First-principles data

## C16H10ZnN4O2 (space group P-1)
r²SCAN+D3(BJ) results
longest center-to-vertex distance in the C coordination polyhedron: 1.442 angstrom

## SnGe4C (space group Cm), -1% uniaxial strain parallel to [001]
DFT (r2SCAN) results
longest center-to-vertex distance in the C coordination polyhedron: 2.208 angstrom
average lateral strain: 0.297 %

## Sn5C4O (space group Immm)
DFT (r2SCAN) results
longest center-to-vertex distance in the C coordination polyhedron: 2.515 angstrom

## C28H14O6 (space group P21/c), at 8 GPa
r²SCAN+D3(BJ) results
longest center-to-vertex distance in the C coordination polyhedron: 1.450 angstrom
volumetric strain: -21.30 %